## In4PN3 in P63mc
HSE06 results
remark: doubtful: it includes the strain energy of another functional's geometry
formation energy per atom: 0.04 eV/atom

## orthorhombic Ta$_4$GaTe$_2$Se$_2$S$_4$ in #44
r2SCAN+SOC results
formation energy per atom: -0.92 eV/atom